Computed values

PBEsol gives InNi2Y2 (No. 71) a lowest optical phonon at the zone centre (negative if imaginary) of 103.5 cm⁻¹.

PET-OMat-S (machine-learned potential) predicts that Ni3Sn-type InNi3 (-1.6% strain applied along the [1-100] axis) has a lowest optical phonon at the zone centre (negative if imaginary) of 82.52 cm⁻¹.